First-principles data

A nanosheet of 2H-tantalum disulphide (1-layer) was studied in LDA, where its density of states N(E) averaged over approximately EF ± 0.2 eV equals 0.752 states/eV per atom.
A nanosheet of ReSTe in P63mc (2-layer slab) was studied in PBE+D3(BJ), where its density of states N(E) averaged over approximately EF ± 0.2 eV equals 0.810 states/eV per atom.